Simulation summary

Task: estimate the r2SCAN+rVV10 result for the band of the Si-O stretch of OH bonded to Si (mixed with the bend of OH bonded to Si; motion of the slab's own bonds; the highest in wavenumber of 3 such; one mode per cell) at the reacting site after the step O-HfBr3* + H → O-HfBr2* + HBr (earlier: HfBr4 binds at O-H and loses Br as HBr) on α-cristobalite SiO2(101) with 4.9 single silanols per nm² (1.6 nm² cell) (remark: not checked against measurements; the product may have lower forms).
Answer: IR intensity per cell from the dynamic dipole normal to the surface 7.5 km/mol